DFT results

At the vdW-DF level, a bismuth atom occupying an antimony lattice site (Bi_Sb) in CaPtSb (No. 62) (1 in 8) shows a N(E) within ~0.4 eV of EF of 0.394 states/eV per atom. According to DFT (r2SCAN), Y3Se2S2 (No. 12) has a N(E) within ~0.2 eV of EF of 0.251 states/eV per atom. According to DFT (r2SCAN), Ba2WAlO6 (I4/mmm) has a N(E) within ~0.4 eV of EF of 0.461 states/eV per atom. According to r2SCAN+D3(BJ)-ATM, a 2D sheet of PdSnSe3 (No. 11) (1 layer) has a heat of formation of -0.3 eV/atom. According to DFT (r2SCAN), the (11-20) Rh2NiAl4 surface (No. 166) (10.3 Å film) has an E_surf of 1.8 J m⁻². At the DFT (r2SCAN) level, Sn substituting for Nb (6-fold site) in Nb3B2 (P4/mbm) (1 in 18) shows a N(E) within ~0.4 eV of EF of 0.321 states/eV per atom. At the r2SCAN+rVV10 level, a nickel atom occupying a cobalt lattice site (Ni_Co) in CoAuSn2 (No. 164) (1 in 9) (remark: doubtful: it includes the strain energy of another functional's geometry) shows a ΔE_sub of -0.7 eV. At the DFT (LDA) level, a neutral zinc vacancy defect (Vac_Zn) (site 2 of 4) in Zn4SSe3 (No. 8) (32-atom cell, from the pure elements) (remark: doubtful: it includes the strain energy of another functional's geometry) shows a defect formation enthalpy ΔHf of 3.4 eV. According to WC, the (010) Cu2SnTe3 surface (No. 44) (12.9 Å film) has a work function Φ of 4.4 eV. According to r2SCAN+SOC, the (11-20) SrCuAs surface (No. 194) (4.2 Å film) has an E_vac − E_CBM of 2.5 eV. According to hybrid DFT (HSE06), ZrSc7Si (No. 42) has an average volume per atom of 23 Å^3/atom. According to GW (G0W0@HSE06), In4P3As (No. 25) has a computed widest band gap in the vicinity of the Fermi level of 1.010 eV and a computed energy gap between occupied and unoccupied states of 1.010 eV.